Formula & System & Theory & Remark & Result \\
\hline
SiI2N(C(CH3)(NCH(CH3)2))(CH(CH3)2)* on CoSi2(111) (Si termination) & - & rev-vdW-DF2 & this method missed its lab check & formation energy referenced to gas-phase CH4, NH3, SiH4, HI and H2 2.87 eV \\
gas-phase formation of NH2⁺ from Sn(NH2)⁺ by elimination of atomic Sn & - & ωB97M-V//ωB97X-D3(BJ) & not checked against measurements; an atom's spin-orbit lowering may be too small & dissociation energy (T = 0 K) 7.55 eV \\
Σ49 (853)[-111] symmetric tilt grain boundary in fcc Rh & - & LAK + Landauer transport & the same calculation in r2SCAN missed its lab check & Sharvin-corrected specific resistance 0.457 fΩ m²; ⟨R⟩, average electron reflection probability 51.6 %; ballistic Landauer conductance per unit area 1.128 ×10¹⁵ S/m² \\
amorphous Al2O3 with a surface OH density of 7.2 nm⁻² & O atom (bonded to H and C; donating an H bond to O) of intact adsorbed hexafluoroacetylacetone (enol), coverage 0.90 × 10¹⁴ cm⁻² & r2SCAN ΔSCF on r2SCAN+rVV10 geometries & not checked against measurements; one small patch, and a learned potential made the glass; the surface is metastable, as it has a lower form & core-level O 1s binding-energy shift (relative to O bonded to H and C in gaseous Hhfac) -1.53 eV; initial-state part of the O 1s shift (relative to O bonded to H and C in gaseous Hhfac) -0.27 eV; final-state (screening) part of the O 1s shift (relative to O bonded to H and C in gaseous Hhfac) -1.26 eV \\
solution-phase exchange [Si(H2SiO4)(OH)3]⁻ + H4SiO4 ⇄ [Si(H2SiO4)(H3SiO4)(OH)2]⁻ + H2O (solvent: water) & ligand, in any protonation state: silicate & ωB97M-V/SMD//B3LYP-D4 with 12 explicit outer waters plus a DLPNO-CCSD(T) correction found without them & not checked against measurements, and ωB97M-V/SMD's mean absolute error on binding constants is 1.8 log units & logarithm of the equilibrium constant (log_10 K) at 25 °C 4.1 \\
Ge(001) 2×1 surface without co-adsorbates & reaction H* + H* → H2(g) (recombinative desorption) at neighbouring atoms of two dimers in one row (Ge-H and Si-H), periodic surface cell, 2.56 nm² & rev-vdW-DF2//r2SCAN+rVV10 & not checked against measurements & net reaction energy to the desorbed, separated products 1.01 eV; ΔE_rxn (adsorbed products, before desorption) 1.10 eV \\
methyl-terminated amorphous SiO2 with residual OH (2.8 Si-CH3 and 1.4 OH per nm²), a model of SiOCH & reaction [C8H17O3P]H* + RuO4 → [C8H17O3P]ORuO2(OH)* at a full inhibitor layer of octylphosphonic acid (bound by OctPO3H2 + OH* → PC8H18O3* + H2O; 0.7 per nm²), simulation cell cross-section 1.45 nm² & optB88-vdW//r2SCAN+rVV10 & not checked against measurements; one patch of a glass that a learned potential made; the slab may have a lower form & TS energy relative to separated reactants 0.53 eV; activation energy from the adsorbed state 1.02 eV; reaction energy with the products still adsorbed, referenced to the separated reactants -1.33 eV \\
β-Si3N4(0001) slab capped with 6.0 NH2/nm² and 6.0 NH/nm² & etch step (*N)2(*NH)Zr(NH2) + HF(g) → (*N)2(*NH)ZrF + NH3(g) (HF replacing NH2; Zr in place of the reacting Si atom; the site also has a dative bond to *NH), supercell cross-section 1.50 nm² & r2SCAN+rVV10 & this method missed its lab check on barriers; a barrierless path may exist; a higher saddle may lie on the way; the saddle covers only a later part of the step; the saddle covers only part of the step; the saddle may be that of another motion & Ea,rev (from adsorbed products) 0.17 eV \\